## a Si dangling bond (backed by three N) with P in place of the Si near the interface of Si3N4 on the polar faces of Al0.25Ga0.75N, 5.1 Å into the amorphous Si3N4 from interface 2, the N face, (000-1), of Al0.25Ga0.75N against Si3N4
HSE06 results
remark: one site in one model; this method missed its lab check
Fermi contact term of the P-31 hyperfine interaction on the highest-spin-density atom, charge state -1: 72.9 MHz